DFT results

formula  case  theory  remark  solute segregation energy, referenced to a substitutional site in bulk W (negative values favour segregation) [eV]
W (bcc) sigma-5 (310)[001] symmetric tilt boundary containing P  preferred interstitial site, areal solute density 1/0.79 nm⁻²  r²SCAN  this method missed its lab check  -2.84